We ran DFT-PBEsol on a neutral Mg vacancy in MgSiO3 [C2/m] (30-atom cell) and found that its mean outward shift of the defect site's first shell of neighbours is 0.015 Å and its largest shift of a host atom is 0.222 Å.

We ran DFT-PBE on neutral Vac_N (next to 4 Ge) in Ge5N8Si [R-3m, rhombohedral] (28-atom cell) and found that its mean outward shift of the defect site's first shell of neighbours is -0.024 Å and its largest shift of a host atom is 0.160 Å.